r2SCAN+D3(BJ) gives Sr3Zn3SiGe2 [R32] (remark: doubtful: it includes the strain energy of another functional's geometry) an enthalpy of formation of -0.57 eV atom⁻¹.
rVV10 gives ordered HfPtSe1.5Te2.5 [Cm] a DOS near EF (about ±0.4 eV) of 0.251 states/eV per atom.
mBEEF gives the (100) surface of magnesium lead sulfide (MgPbS2) [C2/m] (slab thickness = 22.5 Å) an electron affinity χ of 2.94 eV.
DFT-r2SCAN gives As substituting for P in HfP2S6 [Fdd2] (substitution level 1/8) an a of 8.081 Å, a unit-cell parameter b of 11.56 Å, a cell parameter along the c axis of 21.79 Å, a mean dopant-site bond length (CN = 4) of 2.213 Å and an atomic volume change ΔΩ/Ω0 of 1.978 %.
WC gives the (100) surface of palladium silver oxide (PdAgO2) [C2/m] (slab thickness = 11.5 Å) an ionization energy of 4.04 eV.
DFT-PBEsol predicts that Cu2HgGeS2Se2 [Fmm2] has a bulk elastic modulus of 72 GPa.
DFT-HSE06 gives the (110) surface of cesium gold phosphide (CsAu2P) [Cmcm] (slab thickness = 8.7 Å) a calculated direct band gap of 1.482 eV.
DFT-r2SCAN predicts that MgSc4PdCu2 intermetallic [R-3m] has an enthalpy of formation of -0.36 eV atom⁻¹.
DFT-r2SCAN predicts that Pd substituting for Pt in Ta3Pt intermetallic [Pm-3n] (substitution level 1/8) has a DOS near EF (about ±0.4 eV) of 0.954 states/eV per atom.
DFT-PBEsol predicts that a neutral vacant Hf site (next to 5 Ge, 5 Hf and 5 Ti) in ordered Hf2.5Ti2.5Ge3 [Amm2] (cell size N_atoms = 32) has a DOS near EF (about ±0.4 eV) of 0.620 states/eV per atom.
DFT-r2SCAN predicts that the (110) surface of Sc3Ru2Cu intermetallic [P4/mmm] (slab thickness = 6.8 Å) has a calculated bandgap energy of 0.00 eV.
DFT-r2SCAN predicts that In substituting for Cu (site 1 of 2) in copper niobium oxide (Cu3Nb2O8) [P-1] (substitution level 1/6) (remark: not the ground state) has a largest single-site spin moment (m_max) of 0.669 μB.